According to r2SCAN+D3(BJ), intermetallic Sr5CaAg4Zn2 (C2/m) has a density of states within about 0.4 eV of the Fermi energy of 0.717 states/eV per atom and a ΔE_mix vs. Cmmm Ca3Ag2Zn and Cmmm Sr3Ag2Zn of 8.742 meV per atom. At the r2SCAN+D3(BJ) level, the rubidium tantalum fluoride Rb2TaF4 (Fmmm) shows a density of states within about 0.4 eV of the Fermi energy of 0.764 states/eV per atom. At the DFT (LDA) level, intermetallic IrPtAg2Cu6 (Pm) shows a density of states within about 0.4 eV of the Fermi energy of 0.408 states/eV per atom. According to DFT (LDA), Ti4Bi2Sb5As (Amm2) (-2.4% biaxial strain in the (010) plane) has a density of states within about 0.4 eV of the Fermi energy of 0.455 states/eV per atom, an E_strained − E_unstrained of 16.06 meV per atom and a mean biaxial stress (tension positive) of -5.361 GPa. According to TM, Pd5Pt3Si4 (I-42m) has a density of states within about 0.4 eV of the Fermi energy of 0.375 states/eV per atom and a ΔE_mix vs. I4/mmm Pt2Si and I4/mmm Pd2Si of -15.51 meV per atom. According to MS-PBEl, V4ZrS5Se5 (P3m1) has a density of states within about 0.4 eV of the Fermi energy of 0.478 states/eV per atom, a spin polarization near the Fermi level of 77.51 % and a maximum atom-resolved spin moment of 1.326 Bohr magnetons. At the DFT-PBEsol level, La2Sc3P4As (Imm2) shows a density of states within about 0.4 eV of the Fermi energy of 0.188 states/eV per atom, a Hill shear modulus of 43.94 GPa, a Hill Young's modulus EH of 112.5 GPa, a highest zone-center phonon frequency of the computed cell of 316.4 cm⁻¹, a ΔE_mix vs. Immm La5P4As and Immm Sc5P4As of 123.0 meV per atom and a Poisson's ratio νH in the Hill approximation of 0.281. According to DFT-PBEsol, the tin silicide Sn9Si (I-4) has a density of states within about 0.4 eV of the Fermi energy of 0.073 states/eV per atom, a Hill shear modulus of 24.35 GPa, a Hill Young's modulus EH of 61.86 GPa, a stiffness matrix element C11 of 72.77 GPa, a stiffness matrix element C12 of 28.44 GPa and a stiffness matrix element C13 of 33.25 GPa.